DFT results

[r²SCAN+rVV10] substrate-free HfO₂ film 7 cation layers thick, cut parallel to the (-101) plane of the monoclinic P21/c crystal, pristine surface (remark: not checked against measurements): surface energy (mean of both faces) = 1.85 J/m², energy relative to the bulk monoclinic (P21/c) phase = 571.6 meV per cation, magnitude of the difference between its faces' vacuum levels = 0.00 eV
[LDA on r²SCAN+rVV10 geometries] a free-standing (210) film of 16 cation layers cut from rock salt (Fm-3m) MgO, 2×1 cell, with 2 H2O taken up on each face per 39 Å² cell (remark: the same calculation in r2SCAN+rVV10 missed its lab check): surface energy (mean of both faces, relative to the crystal and free H2O at 0 K) = 0.15 J/m², energy change from the bare film (per H2O taken up, negative if favorable) = -2.184 eV
[HSE06 on r²SCAN+rVV10 geometries] unsupported 8-cation-layer (110) slab cleaved from ferroelectric o-Hf₀.₅Zr₀.₅O₂ (Pca21), clean slab, biaxial strain of -1.5%, polar axis along c, alternating Hf/Zr layers (remark: not checked against measurements): surface energy (mean of both faces, relative to the equally strained crystal) = 1.67 J/m², energy relative to the bulk monoclinic (P21/c) phase without strain = 553.5 meV per cation, energy of the equally strained crystal that it was cut from relative to the bulk monoclinic (P21/c) phase without strain = 89.2 meV per cation, magnitude of the difference between its faces' vacuum levels = 0.01 eV
[one-shot HSE06 on r²SCAN+rVV10 orbitals and geometries] substrate-free brookite-type TiO₂ film ((001) orientation, 6 cation layers), indices for (a, b, c) = (9.2, 5.4, 5.1) Å, 3 H₂O(ads) per 50 Å² on each side (remark: the same calculation in r2SCAN+rVV10 missed its lab check): surface energy (mean of both faces, relative to the crystal and free H2O at 0 K) = 0.09 J/m², energy change from the bare film (per H2O taken up, negative if favorable) = -0.891 eV
[r²SCAN on r²SCAN+rVV10 geometries] substrate-free ZrO₂ film 5 cation layers thick, cut parallel to the (-111) plane of the monoclinic P21/c crystal, 2-by-1 cell, both faces clean (remark: not checked against measurements): surface energy (mean of both faces) = 1.14 J/m², energy relative to the bulk monoclinic (P21/c) phase = 315.9 meV per cation, magnitude of the difference between its faces' vacuum levels = 0.00 eV
[r²SCAN+rVV10] β-Ga₂O₃ film (C2/m phase, (-201) orientation, free-standing, 6 cation layers), +2% biaxially strained bare slab, indexed to a 12.2 × 3.0 × 5.8 Å cell (remark: not checked against measurements): surface energy (mean of both faces, relative to the equally strained crystal) = 1.17 J/m², energy relative to the bulk β (C2/m) phase without strain = 306.8 meV per cation, energy of the equally strained crystal that it was cut from relative to the bulk β (C2/m) phase without strain = 23.8 meV per cation, magnitude of the difference between its faces' vacuum levels = 0.00 eV
[GGA-PBEsol] NiSi₂ (021) surface, fluorite-type, no reconstruction, stepped surface with (111) terraces ending in a full Si-Ni-Si layer, edge termination ranked most stable by PBEsol at the midpoint of the chemical potential range, minimum coordination number 6 (on Si), 1 extra Si atom per period with respect to the crystal and its terraces (remark: not checked against measurements): surface energy (chemical potentials midway between the pure elements' limits) = 1.52 J/m²